Computed values

## a single Co adatom on two layers of pseudomorphic Cu on Ru(0001)
transition-state theory on r2SCAN+rVV10 results
remark: not checked against measurements; the added element's arrangement is assumed; only a scale, as the barrier is under 3 kT
hopping rate per path in the easiest direction at 25 °C: 2.3e+11 s⁻¹
hopping rate per path in the easiest direction at 100 °C: 4.2e+11 s⁻¹
hopping rate per path in the easiest direction at 250 °C: 8.3e+11 s⁻¹
hopping rate per path in the easiest direction at 400 °C: 1.2e+12 s⁻¹

## isolated Ti adatom on W(110) under 1.5% biaxial compressive strain
transition-state theory on RPBE with r2SCAN+rVV10's prefactor results
remark: not checked against measurements
hopping rate per path in the easiest direction at 25 °C: 61000 s⁻¹
hopping rate per path in the easiest direction at 100 °C: 2.2e+06 s⁻¹
hopping rate per path in the easiest direction at 250 °C: 1.3e+08 s⁻¹
hopping rate per path in the easiest direction at 400 °C: 1.2e+09 s⁻¹